{"compound": "MnHgC4N4Se4", "space_group": "I-4", "system": "Si substituting for C, 1 in 8", "method": "PBEsol+DMFT", "highest long-lived on-site d-electron moment in the paramagnetic (PM) phase [Bohr magnetons]": 4.670, "largest instantaneous d-shell magnetic moment [Bohr magnetons]": 4.707}
{"compound": "Sn2Sr6O", "space_group": "P2_1/c", "system": "neutral Sr-on-Sn antisite, relative to the pure elements, supercell of 36 atoms", "method": "PBEsol+D3", "remark": "doubtful: it includes the strain energy of another functional's geometry", "defect formation energy [eV]": 4.1}
{"compound": "ordered PbS0.25Se0.75", "space_group": "P-1", "system": "Sb replacing S, substitution level 1/4", "method": "optB88-vdW", "remark": "doubtful", "substitution energy [eV]": 2.3}
{"compound": "VTiO4", "space_group": "Pnc2", "system": "neutral vanadium-site vacancy, 24-atom simulation cell", "method": "GGA-PBEsol", "DOS near EF (about ±0.4 eV) [states/eV per atom]": 0.362, "spin polarization around the Fermi energy [%]": -25.18, "cell spin magnetic moment [Bohr magnetons]": 0.979, "largest local magnetic moment (spin contribution) [Bohr magnetons]": 0.141}